Calculated properties

When Sn6SiO8(110) (F-43m, #216) (outermost layer 2 Sn, subsurface O, from the bulk band edges) is calculated with HSE06, the ionization potential is 5.31 eV.
We ran HSE06 on BaAs2O6(010) (C2/c, #15) (outermost layer 2 O, subsurface As, from the bulk band edges) and found that its ionization potential is 9.12 eV.
When the (001) surface of Mg2TiO4 (P4122) (ending in half a plane of Mg over O, from the bulk band edges) is calculated with r²SCAN, the ionization potential is 6.53 eV.
When a (110) slab of sperrylite (PtAs2) (outermost layer As, subsurface Pt2As2, from the bulk band edges) is calculated with HSE06, the ionization potential is 5.16 eV.
When La2CoFeO6(10-11) (R-3, #148) (outermost layer half a plane of LaO, subsurface O and Fe, from the bulk band edges) is calculated with r²SCAN+U, the ionization potential is 5.08 eV.
When LuNb6Cl18(10-11) (R-3, #148) (outermost layer Cl, subsurface 2 Cl, from the bulk band edges) is calculated with r²SCAN+rVV10, the ionization potential is 5.64 eV.
We ran HSE06 on the (130) surface of Ca3As4 (Fdd2) (ending in half a plane of As over 2 Ca (out of 3 Ca) and 2 As, from the bulk band edges) and found that its ionization potential is 4.17 eV.
When the (110) surface of CuHg2AlTe4 (Pmn21) (ending in Al over Te, from the bulk band edges) is calculated with HSE06, the ionization potential is 5.19 eV.